Relaxed structures from a DFT study of CH2CH2OH adsorbed on Rh(111) precovered with 1.9 (EtCp) per nm²

They can include metastable forms and reference structures, such as a clean host or a free molecule. Learned potentials proposed many of the starting structures, and made any amorphous part.

A slab (C23H32ORh100), relaxed in rev-vdW-DF2 with the first 50 atoms held:
156
Lattice="13.4753 0 0 -6.7377 11.67 0 0 0 25" pbc="T T F"
Rh 0 1.556 6
Rh 2.695 1.556 6
Rh 5.39 1.556 6
Rh 8.085 1.556 6
Rh 10.78 1.556 6
Rh -1.347 3.89 6
Rh 1.348 3.89 6
Rh 4.043 3.89 6
Rh 6.738 3.89 6
Rh 9.433 3.89 6
Rh -2.695 6.224 6
Rh 0 6.224 6
Rh 2.695 6.224 6
Rh 5.39 6.224 6
Rh 8.085 6.224 6
Rh -4.043 8.558 6
Rh -1.347 8.558 6
Rh 1.348 8.558 6
Rh 4.043 8.558 6
Rh 6.738 8.558 6
Rh -5.39 10.892 6
Rh -2.695 10.892 6
Rh 0 10.892 6
Rh 2.695 10.892 6
Rh 5.39 10.892 6
Rh 1.348 0.778 8.2
Rh 4.043 0.778 8.2
Rh 6.738 0.778 8.2
Rh 9.433 0.778 8.2
Rh 12.128 0.778 8.2
Rh 0 3.112 8.2
Rh 2.695 3.112 8.2
Rh 5.39 3.112 8.2
Rh 8.085 3.112 8.2
Rh 10.78 3.112 8.2
Rh -1.347 5.446 8.2
Rh 1.348 5.446 8.2
Rh 4.043 5.446 8.2
Rh 6.738 5.446 8.2
Rh 9.433 5.446 8.2
Rh -2.695 7.78 8.2
Rh 0 7.78 8.2
Rh 2.695 7.78 8.2
Rh 5.39 7.78 8.2
Rh 8.085 7.78 8.2
Rh -4.043 10.114 8.2
Rh -1.347 10.114 8.2
Rh 1.348 10.114 8.2
Rh 4.043 10.114 8.2
Rh 6.738 10.114 8.2
Rh 5.391 4.668 10.341
Rh 0.003 0.018 10.37
Rh 10.773 0.016 10.38
Rh -1.345 2.334 10.372
Rh 1.343 2.331 10.388
Rh 4.05 2.328 10.367
Rh 6.723 2.326 10.38
Rh 9.439 2.323 10.375
Rh -2.683 4.662 10.352
Rh -0.003 4.67 10.377
Rh 2.686 4.675 10.379
Rh 8.094 4.668 10.369
Rh -4.041 6.999 10.38
Rh -1.336 7.006 10.363
Rh 1.349 7.001 10.377
Rh 4.022 6.992 10.377
Rh 6.748 6.993 10.361
Rh -5.382 9.335 10.358
Rh -2.695 9.339 10.401
Rh 0.01 9.337 10.393
Rh 2.678 9.332 10.372
Rh 5.382 9.337 10.355
Rh -4.028 11.664 10.367
Rh -1.348 11.668 10.377
Rh 1.337 11.665 10.362
Rh 2.688 1.564 12.505
Rh 8.1 1.567 12.504
Rh 1.378 3.877 12.503
Rh 4.067 3.905 12.512
Rh 6.734 3.911 12.512
Rh 9.416 3.902 12.5
Rh -2.693 6.212 12.505
Rh 5.405 6.224 12.504
Rh -1.364 8.543 12.497
Rh 4.069 8.578 12.502
Rh 6.722 8.558 12.513
Rh -5.401 10.878 12.505
Rh 2.683 10.896 12.514
Rh 5.393 10.858 12.507
Rh -1.358 3.895 12.596
Rh -0.012 6.226 12.594
Rh -4.055 8.552 12.571
Rh 0.01 10.92 12.613
Rh 0.01 1.546 12.704
Rh 10.766 1.542 12.729
Rh 5.398 1.588 12.728
Rh 2.719 6.206 12.745
Rh 8.079 6.213 12.671
Rh 1.365 8.566 12.71
Rh -2.706 10.891 12.682
C -1.338 3.346 14.633
C 0.446 6.511 14.628
C -0.527 11.252 14.645
C -0.623 1.084 14.734
C 4.562 1.286 14.732
C -0.163 2.445 14.692
C 10.953 2.466 14.709
C 1.783 5.886 14.714
C 0.681 7.968 14.689
C 2.097 8.213 14.739
C -1.868 10.624 14.681
C -2.87 11.656 14.71
C 5.984 1.051 14.751
C 11.367 1.086 14.774
C 8.165 6.196 14.763
C 2.8 6.903 14.811
H 8.242 8.74 14.814
O -4.291 8.459 14.857
H 7.977 1.799 15.016
H 4.67 4.767 15.018
H -2.053 9.612 15.044
H -0.047 0.25 15.143
H 4.096 2.191 15.129
H 0.809 2.771 15.069
H 9.996 2.829 15.094
H 1.921 4.867 15.08
H 8.354 5.154 15.081
H 7.164 6.482 15.132
H -3.235 6.732 15.111
H 4.896 7.307 15.08
H -0.071 8.652 15.083
H -3.879 11.521 15.103
H 9.557 0.02 15.229
H -1.337 4.283 15.2
H -0.391 6.084 15.191
H 2.546 9.114 15.16
H 4.279 10.69 15.209
H 0.293 10.81 15.227
H 6.708 3.004 15.266
C 9.225 7.089 15.361
C 10.622 0.005 15.519
C 6.969 1.948 15.455
C 4.08 6.779 15.61
C 4.507 5.352 15.943
H 5.451 5.35 16.508
H 9.134 7.152 16.464
H 3.749 4.834 16.552
H 3.923 7.339 16.554
C 10.756 0.169 17.041
C 7.015 1.677 16.966
H 7.314 0.64 17.18
H 11.812 0.134 17.352
H 10.339 1.132 17.372
H 6.028 1.845 17.422
H 7.737 2.346 17.459
H 3.483 11.035 17.569

A slab (C23H32ORh100), relaxed in rev-vdW-DF2 with the first 50 atoms held:
156
Lattice="13.4753 0 0 -6.7377 11.67 0 0 0 25" pbc="T T F"
Rh 0 1.556 6
Rh 2.695 1.556 6
Rh 5.39 1.556 6
Rh 8.085 1.556 6
Rh 10.78 1.556 6
Rh -1.347 3.89 6
Rh 1.348 3.89 6
Rh 4.043 3.89 6
Rh 6.738 3.89 6
Rh 9.433 3.89 6
Rh -2.695 6.224 6
Rh 0 6.224 6
Rh 2.695 6.224 6
Rh 5.39 6.224 6
Rh 8.085 6.224 6
Rh -4.043 8.558 6
Rh -1.347 8.558 6
Rh 1.348 8.558 6
Rh 4.043 8.558 6
Rh 6.738 8.558 6
Rh -5.39 10.892 6
Rh -2.695 10.892 6
Rh 0 10.892 6
Rh 2.695 10.892 6
Rh 5.39 10.892 6
Rh 1.348 0.778 8.2
Rh 4.043 0.778 8.2
Rh 6.738 0.778 8.2
Rh 9.433 0.778 8.2
Rh 12.128 0.778 8.2
Rh 0 3.112 8.2
Rh 2.695 3.112 8.2
Rh 5.39 3.112 8.2
Rh 8.085 3.112 8.2
Rh 10.78 3.112 8.2
Rh -1.347 5.446 8.2
Rh 1.348 5.446 8.2
Rh 4.043 5.446 8.2
Rh 6.738 5.446 8.2
Rh 9.433 5.446 8.2
Rh -2.695 7.78 8.2
Rh 0 7.78 8.2
Rh 2.695 7.78 8.2
Rh 5.39 7.78 8.2
Rh 8.085 7.78 8.2
Rh -4.043 10.114 8.2
Rh -1.347 10.114 8.2
Rh 1.348 10.114 8.2
Rh 4.043 10.114 8.2
Rh 6.738 10.114 8.2
Rh 5.39 4.667 10.343
Rh 0.004 0.019 10.372
Rh 5.388 -0.001 10.373
Rh 10.773 0.014 10.377
Rh -1.346 2.333 10.373
Rh 1.343 2.332 10.385
Rh 4.057 2.323 10.374
Rh 6.729 2.33 10.379
Rh 9.438 2.321 10.38
Rh -2.685 4.662 10.355
Rh -0.005 4.67 10.378
Rh 2.687 4.677 10.381
Rh 8.094 4.67 10.373
Rh -4.041 7 10.383
Rh -1.338 7.004 10.363
Rh 1.347 6.999 10.374
Rh 4.026 6.994 10.371
Rh 6.749 6.993 10.361
Rh -5.381 9.336 10.359
Rh -2.696 9.341 10.408
Rh 0.006 9.337 10.386
Rh 2.676 9.331 10.371
Rh 5.383 9.338 10.354
Rh -4.027 11.663 10.367
Rh 1.338 11.666 10.357
Rh 2.681 1.556 12.503
Rh 8.097 1.568 12.51
Rh 1.378 3.876 12.502
Rh 4.06 3.902 12.512
Rh 6.733 3.91 12.519
Rh 9.413 3.901 12.505
Rh -2.694 6.21 12.508
Rh 5.403 6.219 12.504
Rh -1.368 8.539 12.497
Rh 4.07 8.578 12.497
Rh 6.722 8.558 12.511
Rh -5.399 10.879 12.508
Rh 2.683 10.896 12.509
Rh 5.393 10.858 12.504
Rh -1.364 3.893 12.597
Rh -0.006 6.21 12.6
Rh -4.055 8.555 12.575
Rh 0.006 10.899 12.58
Rh 0.005 1.547 12.707
Rh 10.761 1.537 12.726
Rh 5.403 1.591 12.734
Rh 2.721 6.22 12.728
Rh 8.077 6.216 12.675
Rh 1.353 8.563 12.691
Rh -2.705 10.906 12.704
C -1.377 3.343 14.634
C 0.505 6.44 14.635
C -0.469 11.132 14.621
C 3.979 0.078 14.735
C 6.163 0.93 14.701
C -0.624 1.093 14.737
C 10.928 2.444 14.71
C -0.187 2.462 14.695
C 1.891 5.924 14.716
C 0.62 7.909 14.678
C 2.009 8.274 14.726
C -1.861 10.626 14.685
C 11.366 1.072 14.773
C 4.781 1.327 14.802
C 8.137 6.214 14.769
C 2.817 7.029 14.77
H 8.243 8.764 14.819
O -4.295 8.467 14.857
H 3.565 3.103 14.96
H -0.195 8.532 15.043
H -0.035 0.27 15.149
H 6.995 1.545 15.052
H 0.779 2.806 15.07
H 9.961 2.785 15.09
H 2.119 4.935 15.122
H 8.313 5.172 15.093
H 7.135 6.51 15.129
H -3.26 6.73 15.127
H 4.763 7.853 15.139
H 2.388 9.207 15.147
H -2.128 9.639 15.067
H 2.97 0.028 15.151
H 9.554 0.024 15.242
H 5.969 3.87 15.224
H -1.394 4.28 15.199
H -0.293 5.954 15.206
H 4.694 6.091 15.218
H 0.329 10.632 15.182
H 4.259 10.667 15.159
C 9.202 7.099 15.368
C 4.143 7.007 15.488
C 3.889 11.65 15.506
C 4.288 2.53 15.579
C 5.394 3.459 16.073
H 3.711 2.151 16.445
H 9.104 7.169 16.471
H 4.969 4.304 16.634
H 6.092 2.931 16.74
C 10.799 0.096 17.028
C 3.961 7.087 17.012
H 11.86 0.035 17.313
H 3.44 8.014 17.3
H 10.405 1.055 17.398
H 3.366 6.239 17.385
H 4.936 7.073 17.522
H 3.526 10.955 17.545

A slab (C23H32ORh100), relaxed in rev-vdW-DF2 with the first 50 atoms held:
156
Lattice="13.4753 0 0 -6.7377 11.67 0 0 0 25" pbc="T T F"
Rh 0 1.556 6
Rh 2.695 1.556 6
Rh 5.39 1.556 6
Rh 8.085 1.556 6
Rh 10.78 1.556 6
Rh -1.347 3.89 6
Rh 1.348 3.89 6
Rh 4.043 3.89 6
Rh 6.738 3.89 6
Rh 9.433 3.89 6
Rh -2.695 6.224 6
Rh 0 6.224 6
Rh 2.695 6.224 6
Rh 5.39 6.224 6
Rh 8.085 6.224 6
Rh -4.043 8.558 6
Rh -1.347 8.558 6
Rh 1.348 8.558 6
Rh 4.043 8.558 6
Rh 6.738 8.558 6
Rh -5.39 10.892 6
Rh -2.695 10.892 6
Rh 0 10.892 6
Rh 2.695 10.892 6
Rh 5.39 10.892 6
Rh 1.348 0.778 8.2
Rh 4.043 0.778 8.2
Rh 6.738 0.778 8.2
Rh 9.433 0.778 8.2
Rh 12.128 0.778 8.2
Rh 0 3.112 8.2
Rh 2.695 3.112 8.2
Rh 5.39 3.112 8.2
Rh 8.085 3.112 8.2
Rh 10.78 3.112 8.2
Rh -1.347 5.446 8.2
Rh 1.348 5.446 8.2
Rh 4.043 5.446 8.2
Rh 6.738 5.446 8.2
Rh 9.433 5.446 8.2
Rh -2.695 7.78 8.2
Rh 0 7.78 8.2
Rh 2.695 7.78 8.2
Rh 5.39 7.78 8.2
Rh 8.085 7.78 8.2
Rh -4.043 10.114 8.2
Rh -1.347 10.114 8.2
Rh 1.348 10.114 8.2
Rh 4.043 10.114 8.2
Rh 6.738 10.114 8.2
Rh 5.391 4.666 10.34
Rh 0.001 0.012 10.363
Rh 10.771 0.02 10.388
Rh 1.343 2.336 10.372
Rh 4.054 2.322 10.37
Rh 6.728 2.328 10.381
Rh 9.436 2.324 10.374
Rh 12.125 2.335 10.377
Rh -2.678 4.66 10.362
Rh -0.007 4.673 10.38
Rh 2.689 4.674 10.376
Rh 8.096 4.668 10.373
Rh -4.039 7 10.38
Rh -1.336 7.007 10.361
Rh 1.35 7.002 10.372
Rh 4.026 6.994 10.373
Rh 6.749 6.992 10.362
Rh -5.383 9.334 10.359
Rh -2.696 9.341 10.405
Rh 0.012 9.336 10.392
Rh 2.679 9.333 10.373
Rh 5.38 9.336 10.354
Rh -4.028 11.662 10.367
Rh -1.348 11.667 10.375
Rh 1.337 11.665 10.36
Rh 2.669 1.56 12.501
Rh 8.094 1.567 12.508
Rh 1.377 3.874 12.495
Rh 4.064 3.902 12.504
Rh 6.734 3.908 12.518
Rh 9.414 3.899 12.501
Rh -2.691 6.224 12.501
Rh 5.407 6.217 12.506
Rh -1.366 8.543 12.498
Rh 4.067 8.576 12.505
Rh 6.722 8.556 12.51
Rh -5.409 10.885 12.511
Rh 2.681 10.899 12.521
Rh 5.388 10.863 12.513
Rh -0.005 1.526 12.613
Rh -0.004 6.232 12.591
Rh -4.058 8.558 12.573
Rh 0.006 10.907 12.596
Rh 5.39 1.588 12.726
Rh -1.342 3.895 12.671
Rh 2.723 6.208 12.715
Rh 8.083 6.216 12.671
Rh 1.364 8.564 12.713
Rh -2.71 10.901 12.695
Rh 10.763 1.537 12.761
C -0.539 1.812 14.641
C 0.496 6.473 14.624
C -0.489 11.187 14.634
C 3.933 0.033 14.726
C 6.081 0.984 14.71
C -0.616 3.284 14.66
C -1.995 3.691 14.707
C 1.847 5.871 14.684
C 0.711 7.932 14.696
C 2.124 8.197 14.747
C -1.858 10.623 14.685
C 4.679 1.316 14.772
C 11.536 1.322 14.791
C 10.661 2.467 14.751
C 8.195 6.182 14.762
C 2.848 6.904 14.79
H 8.203 8.751 14.807
O -4.326 8.481 14.854
H 0.212 3.892 15.019
H 4.825 6.048 14.964
H 4.913 10.856 15.041
H 6.869 1.639 15.091
H 9.645 2.475 15.149
H -2.352 4.64 15.11
H 2.027 4.863 15.068
H 8.435 5.147 15.065
H 7.183 6.41 15.137
H -3.23 6.795 15.14
H -0.051 8.602 15.093
H 5.159 8.558 15.083
H 2.557 9.112 15.142
H -2.084 9.622 15.055
H 2.447 11.433 15.057
H -3.817 11.612 15.129
H 0.254 1.311 15.214
H 3.095 2.71 15.153
H 4.72 3.408 15.248
H -0.328 6.031 15.197
H 0.317 10.717 15.207
C 9.215 7.118 15.369
C 4.125 2.514 15.505
C 11.266 0.069 15.59
C 4.144 6.692 15.557
C 4.877 7.963 15.971
C 3.068 11.531 15.968
H 11.879 0.138 16.511
H 3.899 6.102 16.462
H 9.103 7.185 16.47
H 5.8 7.713 16.516
H 9.415 0.71 16.551
H 4.262 8.593 16.631
H 2.942 10.627 16.581
C 4.128 2.299 17.026
H 3.522 1.423 17.305
H 5.15 2.133 17.398
H 3.714 3.177 17.544

A slab (C23H32ORh100), relaxed in rev-vdW-DF2 with the first 50 atoms held:
156
Lattice="13.4753 0 0 -6.7377 11.67 0 0 0 25" pbc="T T F"
Rh 0 1.556 6
Rh 2.695 1.556 6
Rh 5.39 1.556 6
Rh 8.085 1.556 6
Rh 10.78 1.556 6
Rh -1.347 3.89 6
Rh 1.348 3.89 6
Rh 4.043 3.89 6
Rh 6.738 3.89 6
Rh 9.433 3.89 6
Rh -2.695 6.224 6
Rh 0 6.224 6
Rh 2.695 6.224 6
Rh 5.39 6.224 6
Rh 8.085 6.224 6
Rh -4.043 8.558 6
Rh -1.347 8.558 6
Rh 1.348 8.558 6
Rh 4.043 8.558 6
Rh 6.738 8.558 6
Rh -5.39 10.892 6
Rh -2.695 10.892 6
Rh 0 10.892 6
Rh 2.695 10.892 6
Rh 5.39 10.892 6
Rh 1.348 0.778 8.2
Rh 4.043 0.778 8.2
Rh 6.738 0.778 8.2
Rh 9.433 0.778 8.2
Rh 12.128 0.778 8.2
Rh 0 3.112 8.2
Rh 2.695 3.112 8.2
Rh 5.39 3.112 8.2
Rh 8.085 3.112 8.2
Rh 10.78 3.112 8.2
Rh -1.347 5.446 8.2
Rh 1.348 5.446 8.2
Rh 4.043 5.446 8.2
Rh 6.738 5.446 8.2
Rh 9.433 5.446 8.2
Rh -2.695 7.78 8.2
Rh 0 7.78 8.2
Rh 2.695 7.78 8.2
Rh 5.39 7.78 8.2
Rh 8.085 7.78 8.2
Rh -4.043 10.114 8.2
Rh -1.347 10.114 8.2
Rh 1.348 10.114 8.2
Rh 4.043 10.114 8.2
Rh 6.738 10.114 8.2
Rh 5.391 4.668 10.341
Rh 0 0.011 10.363
Rh 10.771 0.019 10.387
Rh 1.344 2.336 10.371
Rh 4.054 2.323 10.37
Rh 6.729 2.328 10.381
Rh 9.437 2.324 10.376
Rh 12.125 2.335 10.377
Rh -2.678 4.66 10.363
Rh -0.008 4.673 10.382
Rh 2.688 4.674 10.375
Rh 8.096 4.668 10.374
Rh -4.039 6.999 10.382
Rh -1.337 7.006 10.362
Rh 1.348 7.001 10.373
Rh 4.025 6.995 10.372
Rh 6.749 6.993 10.361
Rh -5.383 9.334 10.359
Rh -2.696 9.34 10.405
Rh 0.009 9.338 10.389
Rh 2.677 9.334 10.373
Rh 5.381 9.336 10.352
Rh -4.028 11.662 10.367
Rh -1.349 11.668 10.375
Rh 1.337 11.666 10.359
Rh 2.671 1.56 12.5
Rh 8.096 1.567 12.51
Rh 1.378 3.875 12.495
Rh 4.063 3.904 12.505
Rh 6.734 3.909 12.518
Rh 9.414 3.9 12.503
Rh -2.693 6.222 12.503
Rh 5.406 6.218 12.502
Rh -1.367 8.543 12.498
Rh 4.069 8.577 12.5
Rh 6.72 8.558 12.511
Rh -5.408 10.884 12.51
Rh 2.681 10.9 12.519
Rh 5.388 10.861 12.514
Rh -0.001 1.526 12.607
Rh -0.004 6.228 12.596
Rh -4.057 8.557 12.573
Rh 0.005 10.908 12.595
Rh 5.391 1.589 12.726
Rh -1.343 3.892 12.677
Rh 2.723 6.212 12.714
Rh 8.079 6.217 12.672
Rh 1.359 8.566 12.701
Rh -2.71 10.901 12.695
Rh 10.766 1.533 12.765
C -0.516 1.803 14.638
C 0.503 6.464 14.632
C -0.49 11.188 14.635
C 3.932 0.037 14.725
C 6.081 0.985 14.711
C -0.607 3.274 14.66
C -1.99 3.666 14.715
C 1.869 5.892 14.697
C 0.683 7.928 14.691
C 2.087 8.228 14.724
C -1.86 10.626 14.685
C 4.679 1.319 14.772
C 11.566 1.296 14.791
C 10.679 2.432 14.762
C 8.145 6.218 14.766
C 2.842 6.952 14.761
H 8.22 8.782 14.81
O -4.317 8.488 14.853
H 0.217 3.889 15.018
H 4.941 10.819 15.007
H 6.87 1.64 15.091
H 3.098 2.717 15.146
H -2.356 4.61 15.122
H 2.073 4.889 15.082
H 8.34 5.179 15.088
H 7.137 6.493 15.125
H -3.263 6.774 15.14
H -0.096 8.583 15.079
H 2.512 9.144 15.131
H -2.088 9.625 15.055
H 2.478 11.419 15.108
H -3.817 11.616 15.128
H 0.284 1.309 15.205
H 9.665 2.429 15.165
H 4.662 5.909 15.218
H -0.313 6.008 15.204
H 4.823 7.67 15.166
H 0.316 10.716 15.207
H 4.725 3.409 15.253
C 9.191 7.125 15.371
C 4.125 2.516 15.505
C 4.157 6.851 15.494
C 11.316 0.031 15.578
C 3.13 11.493 15.999
H 11.958 0.084 16.48
H 9.083 7.197 16.472
H 9.502 0.66 16.614
H 3.021 10.575 16.595
C 4.116 2.299 17.026
C 3.961 6.911 17.017
H 3.504 1.425 17.299
H 3.478 7.853 17.32
H 5.135 2.127 17.404
H 3.326 6.081 17.365
H 3.702 3.178 17.543
H 4.928 6.842 17.537
